Computed values

| formula | symmetry | theory | remark | formation energy [eV/atom] |
|---|---|---|---|---|
| PbSi2N4 | I-42d | LAK | doubtful: it includes the strain energy of another functional's geometry | -0.36 |
| Cs2Sr2Cl3I3 | P-4m2 | PBE | - | -2.01 |